the aqueous oxidation of the Ge-Si bond of GeH2(SiH3)-SiH3 (a cluster model of SiGe) by H2SO5, 3 further explicit waters, etchant at 1 mol/L, its parts already together, one-step oxidation | r2SCAN-D4/SMD//B3LYP-D4 (remark: this method missed its lab check; ωB97M-V's barriers for Ge and SiGe are far above those from measured etch rates) | Gibbs energy barrier at 25 °C (largest rise from the reactants or any minimum reached first) 78.2 kJ/mol | log10 of the Eyring rate per bond in s⁻¹ (25 °C, 1 mol/L of preassociated etchant) -0.9
gaseous AsH(NHMe)2, name: bis(methylamino)arsine | ωB97X-D3(BJ) | zero-point energy 3.214 eV
gas-phase DI channel e⁻ + PtOCl2 → 2e⁻ + PtCl2⁺ + O | ωB97M-V//ωB97X-D3(BJ) (remark: not checked against measurements; a ground state's spin is unsure) | thermochemical threshold energy at 0 K 12.90 eV
unimolecular decomposition of the free CH$_{3}$Br cation to H + CH$_{2}$Br⁺ | ωB97M-V//ωB97X-D3(BJ) (remark: not checked against measurements) | dissociation energy at 0 K 2.53 eV
amorphous InGaZnO$_{4}$ with a low mass density of 4.75 g cm⁻³, O atom (of a hydroxyl; neighbours Ga at 1.89 Å (which has 4 O), Zn at 2.02 Å (4 O); H at 0.966 Å; 0.97 Å from the defect) at an O vacancy holding two H (charge +2; as one H on metal and a hydroxyl; the missing O was bonded to 2 In and 1 Zn; nearest metals In at 2.0 Å, Zn at 2.5 Å, Zn at 2.8 Å, Zn at 3.7 Å and Ga at 4.0 Å) | LAK ΔSCF on r2SCAN geometries (remark: a learned potential made the glass; includes a lasting rearrangement of the glass; without the cell's charged background, about 0.2 eV higher per unit of positive charge) | core-level O 1s binding-energy shift (relative to its element's mean in the defect-free film) 2.05 eV
scandium-doped wurtzite AlN (50% of cation sites), (0001)-oriented film at -3% biaxial strain, single Al$_{24}$Sc$_{24}$N$_{48}$ special quasirandom structure, lowest unconstrained polarization-switching path found for 48 formula units | r2SCAN+rVV10 | volume per cation site (at the transition state) 24.06 Å³ | c/a ratio (at the transition state) 1.570 | computed band gap (at the transition state) 3.06 eV
Cl/Si(100)-(2×1) (1 ML, one Cl per dimer atom), O atom (in C2HF3O2; bonded to H and C) of reacted CF3COOH (inserted into a surface Si-Si bond), adsorbed at a surface density of 0.85 × 10¹⁴ per cm² | PBEsol ΔSCF on r2SCAN+rVV10 geometries (remark: not checked against measurements; other products may be lower) | core-level O 1s binding-energy shift (relative to O bonded to H and C in gaseous CF3COOH) -2.67 eV
isolated neutral Rh–In diatomic system, lowest potential curve found, separated-atom asymptote set to zero | scalar-relativistic ωB97M-V (remark: not checked against measurements) | interaction energy (0.8 Å apart) 603.3 eV | interaction energy (0.9 Å apart) 374.3 eV | interaction energy (1 Å apart) 241.3 eV | interaction energy (1.1 Å apart) 157.2 eV | interaction energy (1.2 Å apart) 102.7 eV | interaction energy (1.3 Å apart) 66.74 eV